Computed values

* carbon dioxide [P4₂/mnm], P41212 before optimization: HSE06+D3 energy relative to the Pa3̄ phase 6.61 meV per atom
* SiO2 [I41/amd]: r²SCAN-L energy relative to the Pa3̄ phase -305.5 meV per atom
* zinc peroxide [P4₂/mnm]: r2SCAN meta-GGA energy relative to the Pa3̄ phase 587.7 meV per atom
* phosphorus [P4₂/mnm]: DFT-LDA (remark: doubtful: it includes the strain energy of another functional's geometry) energy relative to the Pa3̄ phase -607.9 meV per atom